Simulation summary

InAuTe2, free-standing 2D crystal by DFT-r2SCAN => electron affinity 3.9 eV
NaCoF3 (Cmcm), (110) surface, 8.5 Å film by DFT-PBEsol (remark: doubtful: the cell isn't fully relaxed) => electron affinity 4.4 eV